Computed values

Q: What does r2SCAN meta-GGA give for 3R-Gd2Co7?
A: The net spin moment is 0.5 Bohr magnetons per atom.
As measured, Gd2Co7 (phase not stated) has a saturation moment per atom of 0.267 μB.

Task: estimate the r2SCAN meta-GGA result for orthorhombic CaLaNiZn [Amm2].
Answer: density of states at the Fermi level 0.59 per eV per atom